initially bare Si(100), with buckled dimers (p(2×2)), then modified (added HCl: 6.8 per nm²), recoil ejection of Cl from the surface, kick along the outward normal to the Cl atom, which has 1 Cl-Si bond to the surface and is outermost, 1.18 nm² cell at 0 K by DFT-r2SCAN (remark: Bader's method divides the host's own bonds unreliably) -> average Bader charge on the bonded Si neighbours prior to recoil 1.89 e